| Compound | Space group | Case | Theory | Remark | Substitution energy [eV] |
|---|---|---|---|---|---|
| L12 Pt3Ag | - | Sn on the Ag site, 1 in 8 | DFT (PBEsol) | - | -1.5 |
| InGa3P2Sb2 | P-4m2 | Ge on the Ga site (next to 4 Sb), 1 in 12 | hybrid DFT (HSE06) | - | 1.4 |
| YbNi4B | P6/mmm | Pd on the Ni site (6-fold site), 1 in 24 | MACE-MPA-0 (machine-learned potential) | - | -0.3 |
| ScMn3Ni8 | P3m1 | Cu on the Mn site (next to 3 Mn, 12 Ni and 1 Sc), 1 in 9 | DFT (r2SCAN) | - | 0.8 |
| lead tetroxide | P4_2/mbc | P on the Pb site (3-fold site), 1 in 12 | r2SCAN+rVV10 | - | -0.4 |
| Au3Al2 | Pnma | Cu on the Au site (next to 6 Al and 4 Au), 1 in 24 | hybrid DFT (HSE06) | - | 0.6 |
| TaW7 | P4/mmm | Nb substituting for Ta, 1 in 4 | DFT (r2SCAN) | - | 0.1 |
| mitrofanovite Pt3Te4 | R-3m | Au substituting for Pt (next to 6 Te), 1 in 12 | TM | doubtful: it includes the strain energy of another functional's geometry | 1.3 |
| In3Ga3Al2As8 | Cm | Si on the Al site (site 1 of 2), 1 in 6 | DFT (r2SCAN) | doubtful: it includes the strain energy of another functional's geometry | 2.1 |
| Rb2Na2ThO4 | C2/m | Pb on the Na site, 1 in 6 | DFT (r2SCAN) | doubtful | 1.4 |
| Ti6CuAl5 | Cmmm | Nb on the Ti site (next to 6 Al, 2 Cu and 4 Ti), 1 in 18 | DFT (r2SCAN) | - | 0.1 |
| Ba2Mg17 | R-3m | Sr substituting for Ba, 1 in 4 | DFT (r2SCAN) | - | 0.2 |
| LiLaPtSn | F-43m | Ni on the Pt site, 1 in 8 | BLYP | doubtful: it includes the strain energy of another functional's geometry | 1.5 |
| Ta3Al2C | P4132 | Ti substituting for Ta, 1 in 12 | PET-OMat-S (machine-learned potential) | - | -0.4 |
| Ga5N2PAs2 | R3m | Si substituting for As (site 2 of 2), 1 in 8 | DFT (r2SCAN) | doubtful | 1.1 |
| NiAg7 | Fm-3m | Cd on the Ag site (next to 12 Ag), 1 in 28 | DFT (PBEsol) | - | -0.2 |
| B-type scandium(III) oxide | - | Au on the Sc site (site 2 of 3), 1 in 12 | DFT (r2SCAN) | - | 9.8 |
| Ti3MoGa2 | P4/mmm | Al on the Ga site, 1 in 8 | r2SCAN+SOC | - | 0.2 |
| fergusonite lutetium orthotantalate | C2/c | Te on the Lu site, 1 in 4 | r2SCAN+D3(BJ) | - | 10.6 |
| Hf2PdSi2 | Immm | As substituting for Si, 1 in 16 | rev-vdW-DF2 | doubtful: it includes the strain energy of another functional's geometry | 0.3 |
| Zr3TiN4 | I4/mmm | O on the N site (next to 1 Ti and 5 Zr), 1 in 16 | SevenNet-l3i5 (machine-learned potential) | - | -1.5 |
| TiAu4 | C2/m | Pb on the Ti site, 1 in 6 | DFT (LDA) | doubtful: it includes the strain energy of another functional's geometry | 2.3 |
| MgCd2ZnTe4 | C2 | Bi on the Te site (site 1 of 5), 1 in 16 | hybrid DFT (HSE06) | doubtful: it includes the strain energy of another functional's geometry | 2.5 |
| Ca2IrRh3 | R-3m | Mn substituting for Ir, 1 in 4 | DFT (PBEsol) | - | 0.2 |
| CdZn3Se2Te2 | Pmm2 | As on the Se site (next to 4 Zn), 1 in 8 | r2SCAN+SOC | doubtful: it includes the strain energy of another functional's geometry | 1.8 |
| Rb2NbCl6 | Fm-3m | Sb on the Nb site, 1 in 4 | r2SCAN+SOC | - | 2.1 |
| ScFeGe | P4/nmm | Cr on the Fe site, 1 in 8 | PET-OMat-S (machine-learned potential) | - | 0.3 |
| Ba4Sb3 | I-43d | Cs on the Ba site, 1 in 16 | MACE-MPA-0 (machine-learned potential) | - | 1.8 |
| Ti3MoRu2 | P4/mmm | Fe on the Ru site, 1 in 8 | MS0 | doubtful: it includes the strain energy of another functional's geometry | 1.0 |
| Pb2AlTaO6 | R-3 | Zn substituting for Al, 1 in 4 | SevenNet-l3i5 (machine-learned potential) | - | 5.2 |
| Rh7Co | Fm-3m | Ni on the Co site, 1 in 4 | DFT (r2SCAN) | not the ground state | 0.0 |
| YPt2Cu | P4/mmm | Ag on the Pt site, 1 in 16 | DFT (LDA) | doubtful: it includes the strain energy of another functional's geometry | 1.8 |